First-principles data

B3LYP-D4/C-PCM gives the second transition state in the aqueous oxidation of the Si-H bond of SiH-H on an edge of a ten-atom cage cut from silicon and capped with H, as on a (100) face (a cluster model of silicon) by H2O2 (3 further explicit waters, etchant at 1 mol/L, multistep oxidation; at this point: H-O forms, Si-H breaks and O-O breaks) a Si–H_LG distance (LG: leaving group) of 1.550 Å and a magnitude of the imaginary vibrational frequency of 544 1/cm.
ωB97X-D3(BJ) predicts that gaseous SiH2(tBu) (name: (tert-butyl)dihydridosilicon) has a center–ligand internuclear distance R(Si–H) of 1.495 Å, a center–ligand internuclear distance R(Si–C) of 1.896 Å, a θ(C–Si–H) of 111 ° and a θ_H-Si-H of 109 °.
B3LYP-D4/C-PCM gives the second transition state in the aqueous oxidation of the Si-H bond of Si(GeH3)2F-H (a cluster model of SiGe) by peracetic acid (3 further explicit waters, etchant at 1 mol/L, multistep oxidation; at this point: H-O forms, Si-H breaks, O-O breaks and H transfer) a Si–H_LG distance (LG: leaving group) of 1.579 Å and a magnitude of the imaginary vibrational frequency of 542 1/cm.
B3LYP-D4/C-PCM gives the first intermediate in the aqueous cleavage of the Si-H bond of Si(GeH3)F2-H (a cluster model of SiGe) by HF2⁻ (3 further explicit waters, etchant at 1 mol/L, associative path; at this point: adduct) a Si–H_LG distance (LG: leaving group) of 1.481 Å.
B3LYP-D4/C-PCM predicts that the third transition state in the aqueous oxidation of the Si-H bond of Si(GeH3)2(OH)-H (a cluster model of SiGe) by peracetic acid (3 further explicit waters, etchant at 1 mol/L, multistep oxidation; at this point: H-O forms, Si-H breaks, O-O breaks and 3 H transfers) has a Si–H_LG distance (LG: leaving group) of 1.587 Å and a magnitude of the imaginary vibrational frequency of 591 1/cm.
ωB97X-D3(BJ) gives the gas-phase protolysis SiH2Cl2 + HCOOH → SiHCl2OCHO + H2 a first reactant's reacting Si–H bond length of 1.47 Å, a Mayer bond order of the reacting Si-H bond in the first reactant of 0.94, a Hirshfeld charge q_Si in reactant 1 of 0.35 e, a length of the reacting H–O bond in the second reactant of 0.97 Å and a Mayer bond order of the reacting H-O bond in the second reactant of 0.95.
ωB97X-D3(BJ) predicts that the transition state for gas-phase oxidative addition of SiH2Cl2 to CuCl to give CuH(SiHCl2)Cl (triplet pathway) has a bond-breaking Si···H distance of 1.57 Å, a Mayer bond order of the scissile silicon–hydrogen bond of 0.57, a r_Cu–Si (forming bond) of 2.48 Å, a Mayer bond index for the forming Cu-Si bond of 0.71, a r_Cu–H (forming bond) of 1.78 Å and a Mayer bond index for the forming Cu-H bond of 0.26.
ωB97X-D3(BJ) predicts that gaseous SiH2ClI (name: chloroiodosilane) has a center–ligand internuclear distance R(Si–H) of 1.472 Å, an internuclear separation R(Si–Cl) of 2.042 Å, an internuclear separation R(Si–I) of 2.407 Å, a θ(Cl–Si–H) of 109 °, a θ(Cl–Si–I) of 110 ° and a θ_H-Si-H of 112 °.
ωB97X-D3(BJ) predicts that the product complex of the vapor-phase ligand redistribution SiH2I2 + Al(CH3)3 → SiHI2CH3 + AlH(CH3)2 (multiplicity: singlet) has a Si-H bond length (bond that breaks during the reaction) of 2.90 Å, a Si-H MBO (bond broken on reaction) of 0.05, an Al-C bond length (bond that breaks during the reaction) of 3.89 Å, an Al-C MBO (bond broken on reaction) of 0.00, a Si–C separation for the bond created by the reaction of 1.85 Å and a MBO(Si–C) for the bond formed during the reaction of 1.17.
ωB97X-D3(BJ) gives the homogeneous gas reaction in which SiBr4 and AlH(CH3)2 swap ligands to yield SiHBr3 and Al(CH3)2Br a new Si–H bond length in the first product of 1.47 Å, a Mayer bond order of the new Si-H bond in the first product of 0.94, a q_Hirshfeld(Si) in product 1 of 0.28 e, a r(Al–Br) for the bond formed in the second product of 2.27 Å, a Mayer bond order of the new Al-Br bond in the second product of 1.12 and a Hirshfeld charge on Al in the second product of 0.55 e.
B3LYP-D4/C-PCM gives the first transition state in the aqueous cleavage of the Si-H bond of Si(SiH3)(PH2)(OH)-H (a cluster model of silicon with phosphorus) by water (3 further explicit waters, in pure water, associative path; at this point: Si-O forms and 2 H transfers) a Si–H_LG distance (LG: leaving group) of 1.494 Å, a magnitude of the imaginary vibrational frequency of 604 1/cm, a length of the partially formed Si-O bond of 1.814 Å and an angle between the incoming and leaving groups at the reaction center of 92 °.
ωB97X-D3(BJ) predicts that gaseous SiH2(OH2)⁺ (doublet, cation of: aquadihydridosilicon) has a center–ligand internuclear distance R(Si–H) of 1.477 Å, an internuclear separation R(Si–O) of 1.849 Å, a θ_H-Si-H of 118 ° and a θ(H–Si–O) of 98 °.
B3LYP-D4/C-PCM gives the first intermediate in the aqueous cleavage of the Si-H bond of Si(SiH3)(NH2)(OH)-H (a cluster model of silicon with nitrogen) by F⁻ (3 further explicit waters, etchant at 1 mol/L, associative path; at this point: adduct) a Si–H_LG distance (LG: leaving group) of 1.488 Å, an internuclear separation R(Si–F) of the new bond of 1.842 Å and an angle of the new bond relative to the bond to the leaving group of 86 °.
B3LYP-D4/C-PCM gives the second transition state in the aqueous cleavage of the Si-H bond of Si(OSiH3)3-H (a cluster model of silicon's native oxide) by two HF (3 further explicit waters, etchant at 1 mol/L, its parts already together, associative path; at this point: Si-H breaks and 2 H transfers) a Si–H_LG distance (LG: leaving group) of 1.706 Å and a magnitude of the imaginary vibrational frequency of 586 1/cm.
PBE0-D3(BJ) predicts that gaseous SiH3(CH2SiMe3) has a Si-H bond length (central atom to ligand) of 1.488 Å, a Si-C bond length (central atom to ligand) of 1.866 Å, an IAO partial charge of the central Si atom of 0.64 e and a Q_Bader of the central Si of 2.72 e.
B3LYP-D4/C-PCM predicts that the first transition state in the aqueous oxidation of the Si-H bond of SiH(SiH3)2-H (a cluster model of silicon) by HO2⁻ (3 further explicit waters, etchant at 1 mol/L, multistep oxidation; at this point: Si-O forms) has a Si–H_LG distance (LG: leaving group) of 1.535 Å, a magnitude of the imaginary vibrational frequency of 70 1/cm, a length of the partially formed Si-O bond of 2.194 Å and an angle between the incoming and leaving groups at the reaction center of 175 °.
ωB97X-D3(BJ) predicts that gaseous SiH(OH) (name: hydrido(hydroxo)silicon) has a center–ligand internuclear distance R(Si–H) of 1.525 Å, an internuclear separation R(Si–O) of 1.659 Å and a θ(H–Si–O) of 95 °.
B3LYP-D4/C-PCM predicts that the intermediate in the aqueous oxidation of the Si-H bond of SiH(SiH3)2-H (a cluster model of silicon) by H2O2 with F⁻ (3 further explicit waters, etchant at 1 mol/L, its parts already together, multistep oxidation; at this point: adduct) has a Si–H_LG distance (LG: leaving group) of 1.491 Å, an internuclear separation R(Si–F) of the new bond of 1.918 Å and an angle of the new bond relative to the bond to the leaving group of 86 °.
B3LYP-D4/C-PCM predicts that the second intermediate in the aqueous cleavage of the Si-H bond of Si(OSiH3)3-H (a cluster model of silicon's native oxide) by HF2⁻ (3 further explicit waters, etchant at 1 mol/L, associative path; at this point: adduct) has a Si–H_LG distance (LG: leaving group) of 1.484 Å, an internuclear separation R(Si–F) of the new bond of 1.748 Å and an angle of the new bond relative to the bond to the leaving group of 87 °.
ωB97X-D3(BJ) gives gaseous SiH3SiH⁻ (doublet, anion of: silylsilylene) a center–ligand internuclear distance R(Si–H) of 1.541 Å, a Si-Si internuclear distance of 2.342 Å and a H-Si-Si angle (at the central atom) of 90 degrees.
B3LYP-D4/C-PCM gives the second transition state in the aqueous oxidation of the Si-H bond of SiF3-H by H2O2 (3 further explicit waters, etchant at 1 mol/L, multistep oxidation; at this point: H-O forms, Si-H breaks, O-O breaks and H transfer) a Si–H_LG distance (LG: leaving group) of 1.556 Å and a magnitude of the imaginary vibrational frequency of 600 1/cm.
B3LYP-D4/C-PCM predicts that the first transition state in the aqueous cleavage of the Si-H bond of Si(OSiH3)(SiH3)(OH)-H (a cluster model of silicon with oxygen) by water (3 further explicit waters, in pure water, associative path; at this point: Si-O forms and 2 H transfers) has a Si–H_LG distance (LG: leaving group) of 1.487 Å, a magnitude of the imaginary vibrational frequency of 476 1/cm, a length of the partially formed Si-O bond of 1.838 Å and an angle between the incoming and leaving groups at the reaction center of 85 °.
B3LYP-D4/C-PCM gives the second transition state in the aqueous oxidation of the Si-H bond of Si-H at a corner of a ten-atom cage cut from silicon and capped with H, as on a (111) face (a cluster model of silicon) by H2O2 (3 further explicit waters, etchant at 1 mol/L, multistep oxidation; at this point: H-O forms, Si-H breaks and O-O breaks) a Si–H_LG distance (LG: leaving group) of 1.552 Å and a magnitude of the imaginary vibrational frequency of 548 1/cm.
PBE0-D3(BJ) gives gaseous SiH3(dmae) (dmae: 2-dimethylaminoethoxo) a Si-H bond length (central atom to ligand) of 1.488 Å, a Si-O bond length (central atom to ligand) of 1.655 Å, a Si-N bond length (central atom to ligand) of 2.662 Å, an IAO partial charge of the central Si atom of 0.89 e and a Q_Bader of the central Si of 2.87 e.
ωB97X-D3(BJ) predicts that gaseous SiHFBrI⁻ (doublet, anion of: bromofluoroiodosilane) has an internuclear separation R(Si–H) of 1.494 Å, an internuclear separation R(Si–F) of 1.630 Å, an internuclear separation R(Si–Br) of 2.415 Å, an internuclear separation R(Si–I) of 2.702 Å, a θ(Br–Si–F) of 97 ° and a θ(Br–Si–H) of 97 °.
B3LYP-D4/C-PCM predicts that Si(OSiH3)3-H in water (initial state, bond at the dash not yet attacked) has a Si–H_LG distance (LG: leaving group) of 1.463 Å.
ωB97X-D3(BJ) gives the gas-phase oxidative addition Pt(acac)2 + SiH4 → PtH(SiH3)(acac)2 (acac: acetylacetonate) a distance in the product between the formerly bonded Si and H atoms of 2.56 Å, a BO_Mayer(Si–H) of the broken bond in the product of 0.09, a length of the new platinum–silicon bond in the reaction product of 2.30 Å, a MBO of the newly formed Pt–Si bond in the product of 1.01, a length of the new platinum–hydrogen bond in the reaction product of 1.54 Å and a MBO of the newly formed Pt–H bond in the product of 0.87.
B3LYP-D4/C-PCM predicts that the second transition state in the aqueous cleavage of the Si-H bond of SiH(SiH3)2-H (a cluster model of silicon) by water (3 further explicit waters, in pure water, associative path; at this point: Si-H breaks and 2 H transfers) has a Si–H_LG distance (LG: leaving group) of 1.691 Å and a magnitude of the imaginary vibrational frequency of 481 1/cm.
PBE0-D3(BJ) gives gaseous SiH2Me2 a Si-H bond length (central atom to ligand) of 1.491 Å, a Si-C bond length (central atom to ligand) of 1.871 Å, an IAO partial charge of the central Si atom of 0.84 e and a Q_Bader of the central Si of 2.77 e.
B3LYP-D4/C-PCM predicts that the first intermediate in the aqueous cleavage of the Si-H bond of Si(AsH2)(SiH3)(OH)-H (a cluster model of silicon with arsenic) by F⁻ (3 further explicit waters, etchant at 1 mol/L, associative path; at this point: adduct) has a Si–H_LG distance (LG: leaving group) of 1.491 Å, an internuclear separation R(Si–F) of the new bond of 1.797 Å and an angle of the new bond relative to the bond to the leaving group of 89 °.
ωB97X-D3(BJ) gives the saddle point for the gas-phase SiH3N(CH3)2 + SiH2Cl2 → CH3N(CH3)SiH2SiHCl2 + H2 silylation reaction (S = 0 pathway) a Si-H distance (shorter breaking bond) of 1.69 Å, a Si-H Mayer bond order (shorter breaking bond) of 0.48, a Si-H distance (longer breaking bond) of 1.85 Å, a Si-H Mayer bond order (longer breaking bond) of 0.33, a forming Si-Si bond distance of 2.53 Å and a forming-bond Si-Si bond order (Mayer) of 0.61.
B3LYP-D4/C-PCM gives the second transition state in the aqueous oxidation of the Si-H bond of Si(SiH3)(NH2)(OH)-H (a cluster model of silicon with nitrogen) by H2O2 (3 further explicit waters, etchant at 1 mol/L, multistep oxidation; at this point: 3 H transfers) a Si–H_LG distance (LG: leaving group) of 1.487 Å and a magnitude of the imaginary vibrational frequency of 452 1/cm.